crystal  system  functional  remark  log10 of the reverse rate constant in s⁻¹ at 300 °C, per site at unit coverages
reaction W(cyclo[CCHCHCHCHCH])* → W* + cyclo[CCHCHCHCHCH]* on Si-terminated tetragonal WSi2(112) precovered with 14.5 Si per nm²  surface cell area 1.24 nm²  harmonic transition-state theory on optB88-vdW//rev-vdW-DF2  the same calculation in rev-vdW-DF2 missed its lab check on clean surfaces' barriers; an adsorbed state may be short-lived; the surface itself rearranges; the layer rearranges into a lower form than its reference; the search may have missed a lower arrangement of the layer  4.2